Simulation summary

Task: estimate the optB86b-vdW on r2SCAN geometries result for a Ti-on-Ni substitution in orthorhombic dinickel silicide (space group Pnma, orthorhombic) (lowest of the nonequivalent sites, elemental-reference or zero-vacancy-energy bounds for the rich limits, equilibrium with other compounds disregarded) (remark: not checked against measurements).
Answer: solution energy (Ni-rich, Ti from bulk Ti) 0.20 eV and solution energy (Si-rich, Ti from bulk Ti) -0.60 eV

Task: estimate the PBE0-D3(BJ) on r2SCAN+rVV10 geometries result for one triplet O2 molecule in non-crystalline MgSiO₃ (deepest energy well in a single cell, centered 2.6 Å from the closest atom of the undisturbed matrix, with a closest contact of 2.31 Å between O and Mg) (remark: not checked against measurements; a learned potential made the glass; bonds of the glass change; the search can miss sites where the gas takes an electron or reacts).
Answer: solution energy (from the free gas, negative if bound) 0.23 eV

Task: estimate the RPBE on r2SCAN geometries result for a Pd-on-Si substitution in orthorhombic titanium disilicide (space group Cmcm, orthorhombic) (lowest of the nonequivalent sites, elemental-reference or zero-vacancy-energy bounds for the rich limits, equilibrium with other compounds disregarded) (remark: not checked against measurements).
Answer: solution energy (Ti-rich, Pd from bulk Pd) -1.37 eV and solution energy (Si-rich, Pd from bulk Pd) -0.68 eV

Task: estimate the r2SCAN+rVV10 on rescaled r2SCAN geometries result for the S interstitial in hexagonal ruthenium (space group P6₃/mmc, hexagonal) (preferred site, S with 6 Ru nearest neighbors, H₂S as S source and H₂ as by-product) (remark: not checked against measurements; the small cell strains the interstitial, raising its energy).
Answer: solution energy (without zero-point energy) 4.11 eV and solution energy (with zero-point energy from r2SCAN) 4.06 eV

Q: What does r2SCAN on r2SCAN+rVV10 geometries give for one CO molecule in non-crystalline GeSe₂ (deepest energy well in a single cell, centered 3.41 Å from the closest atom of the undisturbed matrix, with a closest contact of 3.16 Å between C and Se) (remark: not checked against measurements; a learned potential made the glass)?
A: The solution energy (from the free gas, negative if bound) is -0.09 eV.

Q: What does r2SCAN give for iridium interstitial in amorphous Si₄O₅N₂ (q = +1 e, Fermi level in mid-gap, arithmetic mean over the global-minimum sites of the cells) (remark: not checked against measurements; a learned potential made the glass)?
A: The solution energy (against bulk Ir) is 3.66 eV and the solution energy (against a free Ir atom) is -3.44 eV.

Task: estimate the HSE06 on r2SCAN geometries result for ruthenium interstitial in amorphous Y₂O₃ (q = +4 e, Fermi level in mid-gap, arithmetic mean over the global-minimum sites of the cells) (remark: not checked against measurements; a learned potential made the glass; the glass settled further in some cells).
Answer: solution energy (against a free Ru atom) -2.21 eV

Q: What does r2SCAN give for a Cr-on-Ru substitution in tetragonal Ru₂Al₃ (space group I4/mmm, tetragonal) (remark: not checked against measurements)?
A: The solution energy (against bulk Cr and bulk Ru) is 1.30 eV.

Q: What does RPBE on r2SCAN geometries give for a La-on-Si substitution in tetragonal molybdenum disilicide (space group I4/mmm, tetragonal) (chemical-potential range limited by precipitation of the pure elements or by vacancies forming spontaneously, without other compounds as competing phases) (remark: not checked against measurements; may not be converged with the cell's size)?
A: The solution energy (Mo-rich, La from bulk La) is 3.93 eV and the solution energy (Si-rich, La from bulk La) is 4.62 eV.

Task: estimate the optB86b-vdW on r2SCAN geometries result for a Sb-on-C substitution in orthorhombic dimolybdenum carbide (space group Pbcn, orthorhombic) (chemical-potential range limited by precipitation of the pure elements or by vacancies forming spontaneously, without other compounds as competing phases) (remark: not checked against measurements).
Answer: solution energy (Mo-rich, Sb from bulk Sb) 6.53 eV and solution energy (C-rich, Sb from bulk Sb) 7.09 eV

Task: estimate the r2SCAN+rVV10 on rescaled r2SCAN geometries result for Ar trapped at a vacancy of Ti in TiAl3 (space group I4/mmm) (Ar next to 12 Al, including the vacancy's formation, Ar taken from Ar gas, removed Ti referred to the pure element) (remark: not checked against measurements).
Answer: solution energy (without zero-point energy) 7.62 eV and solution energy (with zero-point energy from r2SCAN) 7.66 eV

Q: What does optB86b-vdW on r2SCAN geometries give for a Hf-on-Al substitution in cubic purple plague (space group Fm-3m, cubic) (chemical-potential range limited by precipitation of the pure elements or by vacancies forming spontaneously, without other compounds as competing phases) (remark: not checked against measurements)?
A: The solution energy (Au-rich, Hf from bulk Hf) is 0.09 eV and the solution energy (Al-rich, Hf from bulk Hf) is 0.75 eV.